We ran RPBE//rev-vdW-DF2 on the reaction Co(CH3N(CH2)CH2CH2N(CH3)CH3)* → Co* + CH3N(CH2)CH2CH2N(CH3)CH3* on Co/Si-terminated CoSi2(110) (remark: this method puts whole depositions too far uphill) and found that its reaction energy for separately adsorbed reactants and products is -0.62 eV.
When missing As atom near the interface of an Al₂O₃ film on In₀.₅Ga₀.₅As(110) (In₀.₅Ga₀.₅As side of interface 1 (upper (110) face, against Al₂O₃), 3.1 Å deep, coordinated by 2 Ga + 2 In) is calculated with HISS (remark: one site in one model; one charge is only metastable; includes a wider rearrangement of the stack; not converged with the cell's size; the same calculation in HSE06 missed its lab check), the -1/-2 CTL relative to the In₀.₅Ga₀.₅As VBM is 1.30 eV, the -1/-3 CTL relative to the In₀.₅Ga₀.₅As VBM is 1.24 eV and the -2/-3 CTL relative to the In₀.₅Ga₀.₅As VBM is 1.17 eV.
We ran optB86b-vdW on r2SCAN geometries on Co dissolved in Al₃Ni₂ (P3̄m1, No. 164) (chemical potentials bounded by the elemental phases or spontaneous vacancy formation, competing compounds not considered) (remark: the same calculation in r2SCAN missed its lab check) and found that its equilibrium activation energy Q for diffusion via Ni vacancies in the Ni-rich limit, measured from its lowest-energy site is 4.64 eV and its equilibrium activation energy for diffusion by the Ni vacancy mechanism, relative to its most stable site (Al-rich limit) is 3.09 eV.
We ran DFT-r2SCAN on a Ga atom (bonded to 4 O; 2.56 Å from the defect) at interstitial H (charge +1; as a hydroxyl; nearest metals Ga at 2.4 Å, Ga at 2.6 Å, Zn at 2.6 Å, Ga at 2.6 Å and Zn at 3.2 Å) in amorphous GaZnO_x (Ga/Zn = 2/1) (remark: not checked against measurements; a learned potential made the glass; without the cell's charged background, about 0.2 eV higher per unit of positive charge; with the core hole its sign may differ) and found that its Ga 1s binding energy shift in the initial-state approximation, relative to the Ga mean in the pristine film is -0.02 eV and its Ga 1s binding energy shift in the initial-state approximation, relative to the same atom without the defect is 0.34 eV.
When an ordered monolayer of the alcohol C4H10O (R-OH → RO* + H*, R = butyl, H* on a surface anion) on unpassivated (110) face of rutile-structured SnO₂ (1-molecule cell, 2.33 molecules/nm²) is calculated with rev-vdW-DF2 (remark: this kind of calculation missed its lab check; sensitive to the slab's thickness; such tilts were far too large), the tail tilt angle θ from the surface normal is 79 deg.
We ran HSE06 on r2SCAN geometries on a Ga atom (bonded to 4 O; to 5 O without the defect; 2.95 Å from the defect) at an O vacancy holding one H (charge +1; as H on metal; the missing O was bonded to 1 In, 2 Ga and 1 Zn; nearest metals Ga at 1.8 Å, Zn at 1.8 Å, In at 2.2 Å, Ga at 2.9 Å and In at 3.7 Å) in amorphous In-Ga-Zn oxide (In:Ga:Zn = 2:1:1) (remark: such values missed their lab check; a learned potential made the glass) and found that its C_Q (e²qQ/h) of ⁷¹Ga is 20.7 MHz.
When Al diffusion along the (10-12)[1-210] symmetric tilt grain boundary in hcp Ru is calculated with DFT-r2SCAN (remark: this method missed its lab check), the activation enthalpy of diffusion in the [12̄10] direction, including any defect formation enthalpy is 3.60 eV and the activation enthalpy of diffusion in the [101̄1̄] direction, including any defect formation enthalpy is 4.00 eV.
When an O atom (bonded to 1 In and 3 Zn; 2.62 Å from the defect) at an O vacancy holding one H (charge +1; as H on metal; the missing O was bonded to 1 In and 3 Zn; nearest metals In at 1.8 Å, Zn at 2.1 Å, Zn at 2.2 Å, Zn at 2.2 Å and In at 3.3 Å) in amorphous InZnO_x (In/Zn = 1/3) is calculated with DFT-r2SCAN (remark: such values missed their lab check; a learned potential made the glass), the ¹⁷O quadrupole coupling C_Q (eQV_zz/h) is -1.51 MHz and the electric field gradient asymmetry parameter is 0.79.
When Mn on Ga's site next to a vacancy of N in wurtzite GaN (P63mc) (in its lowest form at each charge) is calculated with DFT-HSE06 (remark: not checked against measurements), the hydrostatic strain-induced shift in formation energy for charge state q = 0 at ΔV/V = -1.5% is -11 meV, the hydrostatic strain-induced shift in formation energy for charge state q = 0 at ΔV/V = +1.5% is -5 meV, the ΔE_form (-2% biaxial strain, (001) plane, q = 0) is -74 meV, the ΔE_form (+2% biaxial strain, (001) plane, q = 0) is -48 meV, the formation energy at -1% strain under [100] uniaxial stress relative to the unstrained crystal, charge state 0, energetically most favourable orientation is -8 meV and the formation energy at +1% strain under [100] uniaxial stress relative to the unstrained crystal, charge state 0, energetically most favourable orientation is -3 meV.
We ran transition-state theory on rev-vdW-DF2//r2SCAN+rVV10 on the reaction AsH3(g) + CH3* → AsH2* + CH4(g) (exchange with a surface group; the molecule's H atom bonds to the surface group's C atom, and the rest of the molecule stays on the surface) at a surface In atom on otherwise clean InSb(110) (a neighbouring Sb bears H, 1.80 nm² cell) (remark: not checked against measurements) and found that its log rate (base 10, s⁻¹ per free site) with the gas at 1 Torr as the initial state, at 300 °C is -3.0, its log rate (base 10, s⁻¹ per free site) with the gas at 1 Torr as the initial state, at 400 °C is -2.3, its log rate (base 10, s⁻¹ per free site) with the gas at 1 Torr as the initial state, at 500 °C is -1.7, its log10 of the rate constant in s⁻¹ from the adsorbed state at 300 °C is 3.6, its log10 of the rate constant in s⁻¹ from the adsorbed state at 400 °C is 4.7 and its log10 of the rate constant in s⁻¹ from the adsorbed state at 500 °C is 5.6.
When PtSSe (S-Pt-Se upward) on ZrS₂, AbC BaC stacked heterobilayer (registry given bottom first, anions in caps, strained to a shared lattice constant a) is calculated with HSE06 on r2SCAN+rVV10 geometries (remark: not checked against measurements), the VB maximum position w.r.t. the vacuum above the slab (at 0.25 of the Γ→K segment) is -5.991 eV, the VBM weight on layer 1 from the bottom is 18 %, the VBM weight on layer 2 from the bottom is 82 %, the CB edge position (M point) vs. top vacuum level is -4.539 eV, the CBM weight on layer 1 from the bottom is 99 % and the CBM weight on layer 2 from the bottom is 1 %.
When the transfer of one hydrogen atom from CH₃CH₂OH* to the surface, leaving CH₂CH₂OH*, on Mo(110) initially covered with 2.3 Cp rings/nm² (lateral cell area: 1.75 nm²) is calculated with rev-vdW-DF2 (remark: not checked against measurements), the reaction energy for separately adsorbed reactants and products is -0.36 eV.
When aqueous-phase Si–N bond cleavage by H2O in the silicon nitride model cluster SiF₃-NHSi(NH₂)₃ (associative pathway in pure water, 3 extra explicit H2O) is calculated with ωB97M-V/SMD//B3LYP-D4 (remark: this method missed its lab check; the vibrations don't confirm a saddle), the relative electronic energy of TS1 (Si–O bond forming, separated reactants = 0) is -26.2 kJ/mol.
When a complex of an yttrium dopant on a zirconium site and a carbon dopant on an oxygen site (Y_Zr–C_O) in m-zirconium(IV) oxide (charge -1, on the O site with 4 Zr at 2.15 to 2.27 Å, atom: O with 2 Zr at 2.01 to 2.11 Å and 1 Y at 2.22 Å, 2.2 Å from the defect) is calculated with DFT-r2SCAN, the net Bader charge on O in the ground state is -1.31 e and the change in O Bader charge relative to the perfect crystal is -0.01 e.
When a Zn atom (bonded to 4 O; 2.09 Å from the defect) at an O vacancy (charge 0; the missing O was bonded to 1 In, 1 Ga and 1 Zn; nearest metals Zn at 2.1 Å, In at 2.3 Å, Ga at 2.5 Å, Ga at 2.6 Å and Zn at 3.2 Å) in amorphous multicomponent oxide with In, Ga and Zn cations in a mole ratio of 3:2:1 is calculated with HSE06 on r2SCAN geometries (remark: such values missed their lab check; a learned potential made the glass), the ⁶⁷Zn NQCC (C_Q) is 31.6 MHz.
We ran DFT-r2SCAN on a freestanding 4.8-nm-thick (110)-oriented thin film of CuAl₂ (copper dialuminide) (I4/mcm, No. 140) (45 atomic layers, symmetric Al termination, as-cut d_12 = 1.35 Å to the subsurface Al layer, T = 300 K, I ∥ [11̄1̄]) (remark: not checked against measurements) and found that its G_ball/W (ΔE_F = -0.2 eV) is 44.9 G₀/nm, its G_ball/W (ΔE_F = -0.1 eV) is 45.7 G₀/nm, its G_ball/W (ΔE_F = +0.1 eV) is 46.8 G₀/nm and its G_ball/W (ΔE_F = +0.2 eV) is 46.4 G₀/nm.